First-principles data

formula	space group	system	functional	remark	result
InGaZnO$_{4}$ quenched into the amorphous state at 3 K ps⁻¹	-	In atom (bonded to 5 O at 2.02 to 2.20 Å), defect-free, quenched sample 6	r2SCAN with semicore states	such values missed their lab check, which had only other elements; a learned potential made the glass; the sign means little, as η is near 1	quadrupole coupling C_Q of ¹¹⁵In -99 MHz
an O vacancy with added N near the interface of monoclinic HfO2(001) on amorphous SiO2	-	0.8 Å into the monoclinic HfO2 from interface 2	r²SCAN	one site in one model; shallow levels aren't counted; the passivant doesn't stay bonded at the defect; includes a wider rearrangement of the stack	stable charge with the Fermi level at the VBM of monoclinic HfO2 4 e; stable charge with the Fermi level at the CBM of monoclinic HfO2 -1 e
tausonite (strontium titanate)	-	Gd$_{\mathrm{Sr}}$, with the pure elements as reservoirs	rev-vdW-DF2 with HSE06 band edges	the guest's 4f shell is frozen; not checked against measurements	formation energy with Fermi level in mid gap -1.77 eV; most stable charge with Fermi level in mid gap 1 e
substitutional Sn at the Rh site of the Σ5 (310)[001] symmetric tilt grain boundary in CsCl-type RhAl	-	one solute atom per 0.84 nm²	r²SCAN	not checked against measurements	segregation energy from a substitutional site in bulk RhAl (negative if bound) (most stable site) -2.96 eV
alpha-Al2O3	R-3c	C on Al's site next to Si on Al's site, charge -1, spin 1/2, about C1 symmetry, nucleus: O with 3 Al at 1.76 to 1.84 Å, 2.29 Å from the atom with the most spin	HSE06	-	principal ¹⁷O hyperfine value (smallest in size) -57.5 MHz; principal ¹⁷O hyperfine value (middle in size) -57.6 MHz; principal ¹⁷O hyperfine value (largest in size) -106 MHz; core-polarization part of the isotropic ¹⁷O hyperfine coupling 12.2 MHz
SiH$_{2}$I$_{2}$* → SiH$_{2}$I* + I* on Ni-precovered Ni/Si-terminated NiSi(111) (7.8 Ni/nm²)	-	1.16 nm² cell	harmonic transition-state theory on optB88-vdW//rev-vdW-DF2	the same calculation in rev-vdW-DF2 missed its lab check on clean surfaces' barriers; the surface itself rearranges; an adsorbate has partly split; an adsorbed state may be short-lived; it may split as it lands; the path may rise further; only an estimate, as no saddle converged; further bonds break past the saddle	log10 of the forward rate constant in s⁻¹ (200 °C) 11.8; log10 of the forward rate constant in s⁻¹ (300 °C) 11.8; log10 of the forward rate constant in s⁻¹ (400 °C) 11.9
(V_O + N) near the interface of β-Ga$_{2}$O$_{3}$($\bar{2}$01) with overlying amorphous Al$_{2}$O$_{3}$	-	0.7 Å into the amorphous Al2O3 from interface 2	r²SCAN	one site in one model; a lower structure may be missing; not checked against measurements	binding energy (positive if bound) relative to a free N atom (charge +2 before and after) 1.22 eV; binding energy (positive if bound) relative to a free N atom (Fermi level at mid-gap of β-Ga2O3) 2.63 eV
alpha-cristobalite SiO$_{2}$ (101) surface, single silanol coverage 4.9 /nm²	-	reaction O-SiH2(NHtBu)* + OH → O-SiH(NHtBu)(OH)* + H (ligand's substitution by a radical; following O-H* + SiH2(NHtBu)2 → O-SiH2(NHtBu)* + tBuNH2; the grafted Si is bonded to one O of the surface), 1.63 nm² cell	r2SCAN+rVV10	other bonds change too	zero-point correction to the reaction energy (from the separated reactants to the separated products) 0.00 eV
oxidative addition reaction Rh(Me-amd)(CO)$_{2}$(g) + HF(g) → RhH(Me-amd)F(CO)$_{2}$(g)	-	Me-amd: N,N'-dimethylacetamidinate	ωB97M-V//ωB97X-D3(BJ)	-	Eckart tunneling factor at the highest transition state (100 °C) 2; Eckart tunneling factor at the highest transition state (200 °C) 1.5; Eckart tunneling factor at the highest transition state (300 °C) 1.3; Eckart tunneling factor at the highest transition state (400 °C) 1.2
InN:Te (P63mc, [Te] = 2.0×10²¹ cm⁻³, 6.25% of N sites)	-	periodic array of neutral dopants, at the undoped r2SCAN lattice, no spin-orbit coupling	HSE06 on r2SCAN geometries	this method missed its lab check	optical effective mass along c (undoped host with as many electrons in rigid bands) 0.496 m_e; optical effective mass perpendicular to c (undoped host with as many electrons in rigid bands) 0.536 m_e
zinc-blende gallium phosphide	-	V$_{\mathrm{P}}$-Se$_{\mathrm{P}}$, in the lowest form on its migration path	PBEsol	a rival form or path lies close; not checked against measurements	relaxation volume (charge -2, Fermi level at the valence band top) -7.5 Å³; relaxation volume (charge -2, Fermi level at the conduction band bottom) -0.7 Å³
chromium diffusion along the (10$\bar{1}$2)[1$\bar{2}$10] symmetric tilt grain boundary in hexagonal close-packed ruthenium	-	-	PBEsol	the same calculation in r2SCAN missed its lab check	migration barrier of the pair of substitutional Cr and a vacancy on Ru sites (along [1-210]) 2.81 eV; migration barrier of the pair of substitutional Cr and a vacancy on Ru sites (along [10-1-1]) 2.64 eV; migration barrier of the Cr interstitial or interstitialcy (along [1-210]) 0.58 eV
ZnO(0001) (wurtzite, hydroxylated, 5.6 bridging OH/nm²)	-	surface O atom (bonded to H and 2 Zn; 0.3 Å above the adsorbate-free surface's top heavy atom) beside intact adsorbed PH3, coverage 0.92 per nm²	r2SCAN ΔSCF on r2SCAN+rVV10 geometries	its lab check passed, but had no case like this; the slab has an unscreened polarization field; the slab's own field lowers the top's lines by roughly 0.2 eV against the substrate's; a bond of the surface opens	core-level O 1s binding energy (from the vacuum level of the adsorbate-free surface, calibrated to one measured line) 534.47 eV; core-level O 1s binding-energy shift (relative to the substrate's own line) 1.20 eV; initial-state part of the O 1s shift (relative to the substrate's own line) 0.26 eV
borophosphosilicate glass with three B and two P to 14 Si (modelled as Si28B6P4O75)	-	reaction B-O + CH3OH → B-OCH3 + H-O of one molecule with one B-O bond, at one 1.35 Å bond picked as typical, with the attacked B bonded to 3 O, and the leaving O to 1 B and 1 Si at an angle of 149° to the bond	rev-vdW-DF2 on r2SCAN+rVV10 geometries	the same calculation in r2SCAN+rVV10 missed its lab check on reaction energies; the glass is a bond-switching model; the attacked bond doesn't fully break; the energy may include a settling of the glass	reaction energy (from the free gas and the empty glass, negative if favourable) 0.16 eV
a single Sb adatom at a close-packed step of Cu(100)	-	-	RPBE	-	energy at the step's foot relative to the terrace -0.227 eV
β-Si$_{3}$N$_{4}$(0001) with respective NH$_{2}$ and NH surface densities of 6.0 and 6.0 nm⁻²	-	reaction N-H* + TiBr4 → N-TiBr3* + HBr (first ligand exchange), 1.50 nm² cell	r2SCAN+rVV10	-	length of the new Ti-N bond in the product 1.80 Å
gaseous Ru(CO)2(tBu-dad)	-	name: dicarbonyl(1,4-di-tert-butyl-1,4-diazabutadiene)ruthenium	G0W0@ωB97X-D3(BJ)//ωB97X-D3(BJ)	not checked against measurements; a ground state's spin is unsure	binding energy of occupied level 13 (counted from the highest, with levels of like energy grouped) 12.0 eV; binding energy of occupied level 14 (counted from the highest, with levels of like energy grouped) 12.3 eV; binding energy of occupied level 15 (counted from the highest, with levels of like energy grouped) 13.0 eV; binding energy of occupied level 16 (counted from the highest, with levels of like energy grouped) 13.1 eV; binding energy of occupied level 17 (counted from the highest, with levels of like energy grouped) 13.7 eV; binding energy of occupied level 18 (counted from the highest, with levels of like energy grouped) 13.9 eV
LiTaO3	R3c	cleavage on the (10-11) plane, LiNbO3-type structure, with a stepped cut in a cell of 5.47 × 9.09 Å at 86°	HSE06 on r2SCAN geometries	not checked against measurements; may depend on the slab's thickness; the slab may have begun to change phase, so it may depend on the thickness	relaxed work of separation (both faces together, for the lowest structure found in r2SCAN) 2.48 J/m²
amorphous In-Zn oxide (In:Zn = 1:1)	-	O atom (bonded to 2 In and 2 Zn; 3.73 Å from the defect) at interstitial H (charge -1; as a hydroxyl; nearest metals Zn at 2.3 Å, Zn at 2.5 Å, In at 2.8 Å, Zn at 3.3 Å and In at 3.3 Å)	LAK on r2SCAN geometries	such values missed their lab check; a learned potential made the glass; it may ionize in a larger cell; metals trap two of the electrons, and in HSE06 such forms are almost never as stable as charge +1	quadrupole coupling C_Q of ¹⁷O -2.85 MHz
OH on TaSi$_{2}$(10$\bar{1}$2) with Si termination and an O precoverage of 11.8 per nm²	-	1.53 nm² cell	r2SCAN+rVV10//rev-vdW-DF2	the same calculation in rev-vdW-DF2 missed its lab check on clean surfaces; the surface itself rearranges; the layer rearranges into a lower form than its reference; the layer has a lower arrangement that the search missed	formation energy (against H2O(g) and H2(g)) -2.34 eV; change in adsorption energy from the clean surface (positive if weaker) -1.07 eV
an extra Zr atom in amorphous Mo2C	-	relaxed from the largest voids, mean over sites	RPBE on r2SCAN geometries	the same calculation in r2SCAN missed its lab check; a learned potential made the glass; other atoms move most in some hops; single hops understate the barrier to diffusion	barrier of the easiest single hop 3.33 eV; solution energy at the easiest hop's saddle (against bulk Zr) 3.53 eV
gaseous Sc(NMe2)2(OH)	-	name: bis(dimethylamido)(hydroxo)scandium	G0W0@ωB97X-D3(BJ)//ωB97X-D3(BJ)	not checked against measurements	binding energy of occupied level 13 (counted from the highest, with levels of like energy grouped) 15.9 eV; binding energy of occupied level 14 (counted from the highest, with levels of like energy grouped) 19.5 eV; binding energy of occupied level 15 (counted from the highest, with levels of like energy grouped) 22.5 eV; binding energy of occupied level 16 (counted from the highest, with levels of like energy grouped) 26.7 eV; binding energy of occupied level 17 (counted from the highest, with levels of like energy grouped) 29.2 eV; binding energy of occupied level 18 (counted from the highest, with levels of like energy grouped) 37.9 eV
dissociation step *Al(C$_{2}$H$_{5}$)$_{3}$F → *Al(C$_{2}$H$_{5}$)$_{2}$F + *C$_{2}$H$_{5}$ on the (110) facet of RuAl terminated by both Al and Ru	-	-	harmonic transition-state theory on optB88-vdW//rev-vdW-DF2	the same calculation in rev-vdW-DF2 missed its lab check on barriers	log10 of the backward rate constant in s⁻¹ (300 °C, per site at unit coverages) 7.3
palladium silicide (Pd$_{2}$Si)	#189	Bi$_{\mathrm{Si}}$, the lowest of the inequivalent sites, rich limits set by the pure elements or spontaneous vacancies, ignoring other compounds	RPBE on r2SCAN geometries	not checked against measurements	solution energy (Pd-rich, Bi from bulk Bi) -0.36 eV; solution energy (Si-rich, Bi from bulk Bi) 1.63 eV